We ran DFT-PBEsol on CsRhSe2 (P-3m1) (remark: without LO-TO splitting) and found that its maximum zone-center phonon frequency (no LO-TO splitting) is 232 cm^-1.

When Co2ScTi (Fm-3m) is calculated with MACE-MPA-0 (machine-learned potential) (remark: without LO-TO splitting), the maximum zone-center phonon frequency (no LO-TO splitting) is 266 cm^-1.

When Au3Nb2 (I4/mmm) is calculated with DFT-PBEsol (remark: without LO-TO splitting), the maximum zone-center phonon frequency (no LO-TO splitting) is 204 cm^-1.

When AlCuNi2 (I4/mmm) is calculated with MACE-MPA-0 (machine-learned potential) (remark: without LO-TO splitting), the maximum zone-center phonon frequency (no LO-TO splitting) is 297 cm^-1.

When Cu2SiS3 (Imm2) is calculated with PET-OMat-S+D3(BJ) (machine-learned potential) (remark: without LO-TO splitting), the maximum zone-center phonon frequency (no LO-TO splitting) is 558 cm^-1.

When As2BaNbRh (I-4m2) is calculated with MACE-MPA-0 (machine-learned potential) (remark: without LO-TO splitting), the maximum zone-center phonon frequency (no LO-TO splitting) is 207 cm^-1.

When Ag3Cu (P4/nmm) is calculated with EAM (force field) (remark: without LO-TO splitting), the maximum zone-center phonon frequency (no LO-TO splitting) is 222 cm^-1.

When Cd5OS4 (I-4m2) is calculated with SevenNet-0 (machine-learned potential) (remark: without LO-TO splitting), the maximum zone-center phonon frequency (no LO-TO splitting) is 320 cm^-1.

We ran PET-MAD-S 1.6 (machine-learned potential) on F6MgRa2 (I4/mmm) (remark: without LO-TO splitting) and found that its maximum zone-center phonon frequency (no LO-TO splitting) is 499 cm^-1.

We ran DFT-PBEsol on AuSe3SrY (P21/m) (remark: without LO-TO splitting) and found that its maximum zone-center phonon frequency (no LO-TO splitting) is 203 cm^-1.

When F8Sn2Zr (C2/m) is calculated with rVV10 (remark: without LO-TO splitting), the maximum zone-center phonon frequency (no LO-TO splitting) is 566 cm^-1.

We ran PET-MAD-S 1.6 (machine-learned potential) on Se4Zr3 (C2/m) (remark: without LO-TO splitting) and found that its maximum zone-center phonon frequency (no LO-TO splitting) is 257 cm^-1.

When CuGeHfSi (P4/nmm) is calculated with SevenNet-0 (machine-learned potential) (remark: without LO-TO splitting), the maximum zone-center phonon frequency (no LO-TO splitting) is 266 cm^-1.

When C2HfN2Nb3 (Cm) is calculated with PET-MAD-S 1.6 (machine-learned potential) (remark: without LO-TO splitting), the maximum zone-center phonon frequency (no LO-TO splitting) is 702 cm^-1.

We ran EAM (force field) on Pd3Au4 (Immm) (remark: without LO-TO splitting) and found that its maximum zone-center phonon frequency (no LO-TO splitting) is 161 cm^-1.

When Hf3PtSe8 (C2/m) is calculated with PET-OMAD-S+D3(BJ) (machine-learned potential) (remark: without LO-TO splitting), the maximum zone-center phonon frequency (no LO-TO splitting) is 238 cm^-1.

When Rb2MgHF3 (Immm) is calculated with SevenNet-0 (machine-learned potential) (remark: without LO-TO splitting), the maximum zone-center phonon frequency (no LO-TO splitting) is 1025 cm^-1.

We ran DFT-PBEsol on CaCu2La2O6 (I4/mmm) (remark: without LO-TO splitting) and found that its maximum zone-center phonon frequency (no LO-TO splitting) is 654 cm^-1.

We ran DFT-PBEsol on Ga4BP5 (R3m) (remark: without LO-TO splitting) and found that its maximum zone-center phonon frequency (no LO-TO splitting) is 717 cm^-1.

We ran DFT-PBEsol on ordered Hg0.5Zn0.5S (Cm) (remark: without LO-TO splitting) and found that its maximum zone-center phonon frequency (no LO-TO splitting) is 321 cm^-1.

We ran DFT-PBEsol on CoSiTi (P21/m) (remark: without LO-TO splitting) and found that its maximum zone-center phonon frequency (no LO-TO splitting) is 455 cm^-1.

When Zr5CN4 (Immm) is calculated with PET-OMAD-S (machine-learned potential) (remark: without LO-TO splitting), the maximum zone-center phonon frequency (no LO-TO splitting) is 580 cm^-1.

When Ca4NPd2 (I4/mmm) is calculated with PET-OMat-S (machine-learned potential) (remark: without LO-TO splitting), the maximum zone-center phonon frequency (no LO-TO splitting) is 393 cm^-1.

When AuFeZn (P4/nmm) is calculated with DFT-PBEsol (remark: without LO-TO splitting), the maximum zone-center phonon frequency (no LO-TO splitting) is 275 cm^-1.